Simulation summary

NbRuIrCo (space group Pmmm) was studied in r2SCAN, where its enthalpy of formation equals -0.30 eV per atom.

Measurements on Mg2SiO4 (Pnma) find a formation enthalpy of -2174 kJ/mol (298 K). Within r2SCAN-L, Mg2SiO4 (space group P-3m1) is found to have an enthalpy of formation of -2.91 eV per atom.

RuPtGaGe (space group F-43m) was studied in OFR2, where its enthalpy of formation equals -0.17 eV per atom.

Au3InSb2 (space group I4/mmm) was studied in WC (remark: doubtful: it includes the strain energy of another functional's geometry), where its enthalpy of formation equals -0.08 eV per atom.

Within LDA, SnPt2S4Se2 (space group P3m1) (remark: doubtful: it includes the strain energy of another functional's geometry) is found to have an enthalpy of formation of -0.44 eV per atom.

Within LDA, Ag2HgGeS2Te2 (space group Fmm2) is found to have an enthalpy of formation of -0.14 eV per atom.

AgScS2 (space group P3m1) was studied in SCAN (remark: doubtful: it includes the strain energy of another functional's geometry), where its enthalpy of formation equals -1.43 eV per atom.

AgAlSiS4 (space group I-4) was studied in LDA, where its enthalpy of formation equals -0.90 eV per atom.

Ga7P3As2Sb2 (space group R3m) was studied in r2SCAN, where its enthalpy of formation equals -0.36 eV per atom.

RbNiBiF6 (space group P3) was studied in HSE06, where its enthalpy of formation equals -2.54 eV per atom.

Within optB88-vdW, YGa3N4 (space group I-42m) is found to have an enthalpy of formation of -0.92 eV per atom.

Within MACE-MPA-0 (machine-learned potential), RbLiS (space group P-6m2) is found to have an enthalpy of formation of -1.13 eV per atom.

Within r2SCAN, AlPtNiZn (space group I-4m2) is found to have an enthalpy of formation of -0.67 eV per atom.

Hf3SeS (space group Cmcm) was studied in r2SCAN, where its enthalpy of formation equals -1.17 eV per atom.

WTiMo2Te8 (space group Pmm2) was studied in r2SCAN+rVV10, where its enthalpy of formation equals -0.32 eV per atom.

Within r2SCAN+rVV10, MoNiCu2 (space group P4mm) is found to have an enthalpy of formation of 0.08 eV per atom.